First-principles data

At the r2SCAN level, the (101) face of magnesium tin oxide (MgSn2O3) (space group Pnma, no. 62) (Sn-terminated, with O beneath, from the bulk band edges) shows an ionization potential of 4.57 eV.
At the r2SCAN level, the (001) face of indium aluminum nitride (InAl3N4) (space group Cm, no. 8) (Al-terminated, with N and N beneath, from the bulk band edges) shows an ionization potential of 5.49 eV.
At the r2SCAN level, the (110) face of copper selenophosphate (space group I-42m, no. 121) (CuPSe2-terminated, with Se beneath, from the bulk band edges) shows an ionization potential of 5.61 eV.
At the r²SCAN+U level, the (010) face of barium molybdenum oxide (Ba5Mo2O10) (space group Cc, no. 9) (terminated by a half layer of Ba4O2, with O beneath, from the bulk band edges) shows an ionization potential of 2.81 eV.
At the HSE06 level, the (010) surface of LiScSiO4 (space group Pnma) (ending in half a plane of Li over O, from the bulk band edges) shows an ionization potential of 8.04 eV.
According to r²SCAN+rVV10, the (11-1) face of potassium tantalum sulfide (K3Ta2S11) (space group C2/c, no. 15) (KS-terminated, with KS and S beneath, from the bulk band edges) has an ionization potential of 4.78 eV.
At the r2SCAN level, the (110) face of barium palladium oxide (BaPd2O3) (space group I4_1/amd, no. 141) (terminated by a half layer of Pd, with BaO3 beneath, from the bulk band edges) shows an ionization potential of 4.65 eV.
According to HSE06, the (001) face of magnesium nickel tantalum oxide (Mg2NiTa2O8) (space group C2/c, no. 15) (terminated by a half layer of O, with O, a half layer of O and O beneath, from the bulk band edges) has an ionization potential of 7.87 eV.